## amorphous InGaZnO4 of low density (5.53 g/cm³), O atom (bonded to 2 In and 2 Zn; to 2 In and 1 Zn without the defect; 2.74 Å from the defect) at interstitial H (charge -1; as H on metal; nearest metals In at 1.8 Å, In at 2.1 Å, Zn at 2.9 Å, In at 3.4 Å and In at 3.5 Å)
r2SCAN results
remark: such values missed their lab check; a learned potential made the glass; usually not the lowest form at this charge
NQCC C_Q for ¹⁷O: -3.72 MHz
asymmetry parameter of the nuclear quadrupole interaction: 0.40